Calculated properties

Task: estimate the ωB97M-V without VV10//ωB97X-D3(BJ) result for gaseous FeH (name: iron monohydride) (remark: not checked against measurements).
Answer: average static electronic dipole polarizability 8.41 Å^3

Q: What does ωB97M-V without VV10//ωB97X-D3(BJ) give for gaseous HfCpH2 (name: (cyclopentadienyl)dihydridohafnium) (remark: not checked against measurements)?
A: The average static electronic dipole polarizability is 15.3 Å^3.

Task: estimate the ωB97M-V without VV10//ωB97X-D3(BJ) result for gaseous SnCl(OH)3 (name: chlorotrihydroxotin) (remark: not checked against measurements).
Answer: average static electronic dipole polarizability 9.32 Å^3

Task: estimate the ωB97M-V without VV10//ωB97X-D3(BJ) result for gaseous Hf(SH)2 (name: bis(sulfanyl)hafnium) (remark: not checked against measurements).
Answer: average static electronic dipole polarizability 15.8 Å^3

Q: What does ωB97M-V without VV10//ωB97X-D3(BJ) give for gaseous ReO3(OH) (name: hydroxotrioxorhenium) (remark: not checked against measurements)?
A: The average static electronic dipole polarizability is 7.39 Å^3.

Q: What does ωB97M-V without VV10//ωB97X-D3(BJ) give for gaseous n-C3F7I (name: heptafluoro-1-iodopropane) (remark: not checked against measurements)?
A: The average static electronic dipole polarizability is 11.6 Å^3.

Q: What does ωB97M-V without VV10//ωB97X-D3(BJ) give for gaseous B(OH) (name: hydroxoboron) (remark: not checked against measurements)?
A: The average static electronic dipole polarizability is 3.86 Å^3.

Task: estimate the ωB97M-V without VV10//ωB97X-D3(BJ) result for gaseous GaMe3(SMe2) (name: (dimethyl sulfide)trimethylgallium) (remark: not checked against measurements).
Answer: average static electronic dipole polarizability 17.5 Å^3

Q: What does ωB97M-V without VV10//ωB97X-D3(BJ) give for gaseous BH(NH3) (name: amminehydridoboron) (remark: not checked against measurements; a ground state's spin is unsure)?
A: The average static electronic dipole polarizability is 7.30 Å^3.

Q: What does ωB97M-V without VV10//ωB97X-D3(BJ) give for gaseous SiF2(NMe2) (name: (dimethylamido)difluorosilicon) (remark: not checked against measurements)?
A: The average static electronic dipole polarizability is 9.52 Å^3.

Q: What does ωB97M-V without VV10//ωB97X-D3(BJ) give for gaseous SiFCl2I (name: dichlorofluoroiodosilane) (remark: not checked against measurements)?
A: The average static electronic dipole polarizability is 12.5 Å^3.

Q: What does ωB97M-V without VV10//ωB97X-D3(BJ) give for gaseous HfCl(OEt) (name: chloro(ethoxo)hafnium) (remark: not checked against measurements; the spin-orbit correction may lower a closed shell slightly too much)?
A: The average static electronic dipole polarizability is 16.2 Å^3.

Task: estimate the ωB97M-V without VV10//ωB97X-D3(BJ) result for gaseous ZnMe(SiCl3) (name: methyl(trichlorosilyl)zinc) (remark: not checked against measurements).
Answer: average static electronic dipole polarizability 16.0 Å^3

Task: estimate the ωB97M-V without VV10//ωB97X-D3(BJ) result for gaseous IrCp(PMe3) (name: (cyclopentadienyl)(trimethylphosphine)iridium) (remark: not checked against measurements).
Answer: average static electronic dipole polarizability 23.8 Å^3

Q: What does ωB97M-V without VV10//ωB97X-D3(BJ) give for gaseous SiF2(NH2) (name: amidodifluorosilicon) (remark: not checked against measurements)?
A: The average static electronic dipole polarizability is 5.71 Å^3.

Q: What does ωB97M-V without VV10//ωB97X-D3(BJ) give for gaseous SnCl2(NH2)2 (name: diamidodichlorotin) (remark: not checked against measurements)?
A: The average static electronic dipole polarizability is 12.5 Å^3.